First-principles data

Crystal & Symmetry & Theory & Result \\
\hline
Cu2MnSnTe4 & I-42m & r2SCAN+rVV10 & basal-plane hole effective mass 0.75 mₑ; hole effective mass along [001] 0.54 mₑ \\
C$_{2}$H$_{6}$N$_{6}$O$_{2}$ & Cc, No. 9 & r2SCAN+rVV10 & formation enthalpy -0.19 eV/atom \\
CaNi2Zn9 & P6/mmm & r2SCAN meta-GGA & reflectance dip wavelength 650 nm; reflectivity at the bottom of the spectral dip 56 % \\
Co2MoGa & Fm-3m & r2SCAN meta-GGA & reflectance at 450 nm 64 %; reflectance at 550 nm 65 %; reflectance at 633 nm 61 %; reflectance at 650 nm 59 % \\